[PBEsol ΔSCF on HSE06 geometries] Al2O3-covered GaN(0001), Ga atom (bonded to 2 O at 1.90 to 2.04 Å and 2 N at 1.92 to 1.93 Å; bonded to the added O; 0.8 Å into the GaN from the interface at the Ga face (0001) of GaN) at an N vacancy with added O (charge +1; 1.5 Å into the GaN from the interface at the Ga face (0001) of GaN) in a stack (remark: atoms' shifts narrowly missed their lab check; one small model of the interface; the glass has partly ordered): Ga 2p binding energy minus its average over interior sites of the GaN without the defect = 1.22 eV, initial-state contribution to the Ga 2p core-level shift relative to the mean line position inside defect-free GaN = 0.89 eV, final-state contribution to the Ga 2p binding-energy shift relative to the mean line inside defect-free GaN = 0.33 eV
[PBEsol on r²SCAN geometries] TiSi2 [Cmcm], Rh migration by the vacancy mechanism, on Ti's site, paired with a vacancy of Ti, axes a < c < b (remark: the same calculation in r2SCAN missed its lab check): extrinsic diffusion activation energy (fixed vacancy concentration) = 4.17 eV
[r²SCAN+rVV10] a 3-atom Re cluster on monolayer MoTe2, lowest heaped or upright form: minimum Re-Re interatomic distance in the cluster = 2.26 Å, shortest distance to a surface Te atom = 2.56 Å, cluster charge by Bader (QTAIM) partitioning = 0.20 e, total Hirshfeld spin moment of the cluster = 0.8 μ_B, cluster adhesion energy referenced to the unrelaxed gas-phase cluster in its supported shape (positive means bound) = 4.08 eV
[r²SCAN+rVV10] antipolar orthorhombic (Pbca) HfO2 with La on 6.25% of the cation sites and Nb on 6.25% of the cation sites, clamped to the polar phase's (001) plane at 0% biaxial strain, in its own lowest orientation, one quasi-random Hf28La2Nb2O64 cell: average effective coordination number of O = 3.3, mean bond length around O = 2.133 Å